DFT results

Ta3W2Ti [Cmm2, No. 35] | MACE-MPA-0 (machine-learned potential) (remark: without LO-TO splitting) | highest phonon wavenumber at q = 0 (without LO–TO splitting) 174 1/cm
Mg3Zn3SiO8 [C2/m, No. 12] | SevenNet-l3i5 (machine-learned potential) (remark: without LO-TO splitting) | highest phonon wavenumber at q = 0 (without LO–TO splitting) 621 1/cm